First-principles data

Within SevenNet-0 (machine-learned potential), orthorhombic ordered TiTa$_{0.5}$Nb$_{0.5}$O$_4$ (Immm) is found to have a ΔH$_f$ of -2.8 eV/atom.
Within r2SCAN+D3(BJ), a Sb substitutional on S (site 1 of 4) in hexagonal Nb$_2$MoVS$_8$ (P-6m2) (doped with 12.5% antimony) is found to have a density of states N(E) averaged over approximately E$_F$ ± 0.4 eV of 0.301 states/eV per atom, a spin polarization near E$_F$ of -25.86 %, a total magnetization of the cell of 1.751 μ_B and a max. atomic spin moment m$_s$ of 0.975 μ_B.
Within r2SCAN, a neutral Cs vacancy in tetragonal Cs$_2$CuAuCl$_2$Br$_4$ (I4/mmm) (30-atom supercell, referenced to the pure elements) is found to have a defect formation energy of 5.0 eV.
Within vdW-DF3-opt2, the (11-20) facet of LaYZn2In2 (#164) (4.6 Å film) is found to have an electron work function of 4.0 eV.